compound  symmetry  system  theory  remark  result
TiTa2Cr  P4/mmm  -  MS1  -  volume 15.9 Å3/atom
Cd6Se5S  P31m  -  r²SCAN  -  mass density 5.394 g/cm^3; mean nearest-neighbour (NN) spacing 2.610 Å; unit-cell edge length a 7.465 Å; c-axis lattice parameter 7.026 Å; mean separation ⟨d⟩ between sulfur and its 4 closest neighbors 2.555 Å; mean separation ⟨d⟩ between selenium and its 4 closest neighbors 2.655 Å
LuNi4Ge  F-43m  -  PBEsol  -  E_form -0.38 eV per atom
Hf3Ag  P4/mmm  -  PBEsol  -  E_form -0.07 eV per atom
In2Sc2Zr  I4/mmm  -  r²SCAN  -  mass density 5.814 g/cm^3; mean nearest-neighbour (NN) spacing 3.194 Å; unit-cell edge length a 3.199 Å; c-axis lattice parameter 22.93 Å; In-site bond length averaged over the 12 nearest neighbours 3.221 Å
Nb2Pd  I4/mcm  (001) plane strained biaxially by -2.4%, remaining dimensions unchanged  HSE06  -  theoretical band-gap energy 0.00 eV
Au3Cu  P63/mmc  -  r2SCAN+rVV10  -  N(E) within ~0.2 eV of E_F 0.282 states/eV per atom
rhombohedral LaCuO3  -  biaxial ε_∥ = -0.5%, (10-10) plane  r²SCAN  without LO-TO splitting  top zone-centre optical mode 599 cm^-1
NaAlSi  P-6m2  -  rSCAN  -  E_form -0.04 eV per atom
B3N2P  Imm2  -  MACE-MPA-0 (machine-learned potential)  -  bulk modulus 200 GPa
HfSn2S6  R-3  -  r2SCAN+rVV10  -  volume 23.0 Å3/atom
Ca4As2HBr  R-3m  -  HSEsol  -  theoretical band-gap energy 2.07 eV
Al3InS4Se2  Cm  -  r²SCAN  -  minimum optical phonon frequency ω_min at the Γ point (imaginary modes negative) 53.49 cm^-1
ordered La2Se1.5S1.5  Pmc21  -  HSE06  -  mass density 5.542 g/cm^3; mean nearest-neighbour (NN) spacing 2.941 Å; unit-cell edge length a 4.209 Å; unit-cell parameter b 16.36 Å; c-axis lattice parameter 7.735 Å; mean separation ⟨d⟩ between sulfur and its 5 closest neighbors 3.025 Å
TiF  R-3m  P = 6 GPa  r2SCAN+D3(BJ)  -  N(E) within ~0.2 eV of E_F 0.303 states/eV per atom; mean Fermi velocity ⟨v_F⟩ 1.706 10⁵ m/s
HfZr3C  Pm-3m  on the lattice of HfZr3O  HSE06  -  N(E) within ~0.2 eV of E_F 0.917 states/eV per atom
Y3As2Bi  P-3m1  biaxial ε_∥ = -1.6%, (0001) plane  r²SCAN  -  minimum optical phonon frequency ω_min at the Γ point (imaginary modes negative) 83.67 cm^-1
Hf2Sn3S10  P-3m1  -  r2SCAN+D3(BJ)  -  volume 22.7 Å3/atom
CaMg2Al6C6  P-31m  -  PET-MAD-S 1.6 (machine-learned potential)  -  bulk modulus 131 GPa
RuIr2Ag  P3m1  -  HSE06  -  theoretical band-gap energy 0.00 eV
Sr4PbTeSe4  I4/m  -  r²SCAN  -  volume 31.9 Å3/atom
CdInAlSe3Te  P1  -  PBEsol+D3(BJ)  -  orientationally averaged effective hole mass (harmonic average) 0.282 m0
Mo3TeS2Se3  Cm  -  r2SCAN+SOC  -  orientationally averaged effective hole mass (harmonic average) 0.991 m0
Sc2InGaO6  P-3m1  at 6 GPa  HSE06  -  volume 11.7 Å3/atom
SrPt2As2  I4/mmm  -  LDA  -  E_form -0.76 eV per atom
LaGa2Al2  I4/mmm  -  HSE06  doubtful: it includes the strain energy of another functional's geometry  E_form -0.56 eV per atom
Mg2PbZnSe4  I-42m  -  HSE06  -  theoretical band-gap energy 2.04 eV
CTiV  P-3m1  superlattice with 4/4 periodicity  GFN1-xTB (tight binding)  -  volume 11.6 Å3/atom
Cs2PtS2  Immm  -  MACE-MPA-0+D3(BJ) (machine-learned potential)  -  volume 28.4 Å3/atom
CdLaLuSiO6  R3  in the unit cell of MgLaLuSiO6  HSE06  -  theoretical band-gap energy 6.15 eV
CuZnAs  P63mc  -  PBEsol  -  volume 17.5 Å3/atom
V2CuSi  P4/mmm  in the unit cell of V2CuAl  PBEsol  -  N(E) within ~0.2 eV of E_F 0.569 states/eV per atom; polarization-averaged intraband plasma energy 4.747 eV; ω_p (basal plane) 5.081 eV; unscreened plasma frequency along c 3.997 eV; direction-averaged ρλ 10.60 10⁻¹⁶ Ω m²; ρλ figure of merit for basal-plane transport 9.281 10⁻¹⁶ Ω m²